Computed values

Mg3Hg2Se5 (space group I-4m2)
functional: r2SCAN
harmonic average of the effective mass of holes over crystal directions: 0.404 m₀

Fr2MnI5Cl (space group I4mm)
functional: HSE06
maximum atom-resolved spin moment: 3.920 μ_B
ΔE_mix vs. Fm-3m Fr2MnCl6 and Fm-3m Fr2MnI6: 5.522 meV/atom

Ga5B3N6As2 (space group P3m1)
functional: PBEsol
remark: without LO-TO splitting
highest optical phonon frequency at Γ: 1059 cm⁻¹

ZnTe (space group F-43m), +1.5% shear strain between [001] and [110]
functional: PBEsol on HSE06 bands+SOC
spherically averaged electron mobility μ_n (300 K): 1252 cm2/V·s
directionally averaged hole mobility at 300 K: 174.9 cm2/V·s
experiment: unstrained ZnTe (zinc blende, F-43m): hole mobility = 100 cm²/(V s) (approximate); unstrained ZnTe (zincblende, F-43m): electron mobility = 340 cm²/(V s) (300 K)

Al4N3P (space group Cm)
functional: SCAN
harmonic average of the effective mass of holes over crystal directions: 0.402 m₀

ScGaAl2N4 (space group Pmm2), +1.5% biaxial strain in the (001) plane
functional: vdW-DF2
calculated energy band gap: 2.87 eV

CuSiSO2 (space group Pmc21), at 4 GPa
functional: r2SCAN+rVV10
remark: doubtful: the k-mesh, or the interpolation on it, may be too coarse
total magnetic moment per atom: 0.08 μ_B/atom

MgGa (space group P-6m2)
functional: PBEsol
elastic tensor component C13: 41.41 GPa
elastic tensor component C33: 90.50 GPa
elastic tensor component C44: 18.30 GPa
Poisson's ratio (Voigt–Reuss–Hill average): 0.354
polycrystalline longitudinal sound velocity: 4.188 km s⁻¹
aggregate shear-wave velocity V_S: 1.988 km s⁻¹

ZnCd4S2Se3 (space group R3m), -2% biaxial strain in the (0001) plane
functional: HSE06
lowest Γ-point phonon frequency excluding acoustic modes (imaginary reported as negative): 26.19 cm⁻¹

Ta2W2Cu (space group C2/m)
functional: r2SCAN+SOC
density of electronic states g(E) within roughly 0.2 eV on either side of the Fermi level: 0.812 states/eV per atom

La3As2S (space group P-3m1)
functional: HSE06
formation energy per atom: -2.03 eV per atom

Ra2Fe4AsP3 (space group Amm2)
functional: PBEsol
calculated energy band gap: 0.00 eV

CaYCu2Ge2 (space group P-3m1)
functional: PBEsol
compression modulus: 75 GPa

InAlSb2 (space group P-4m2), +0.8% biaxial strain in the (001) plane
functional: r2SCAN
remark: without LO-TO splitting
highest optical phonon frequency at Γ: 318 cm⁻¹

Y2NaAgS4 (space group Pm)
functional: PBEsol
remark: doubtful
harmonic average of the effective mass of holes over crystal directions: 0.634 m₀

MgY2Al (space group Fm-3m)
functional: MS2
density of electronic states g(E) within roughly 0.2 eV on either side of the Fermi level: 0.524 states/eV per atom
average Fermi velocity: 3.863 10⁵ m/s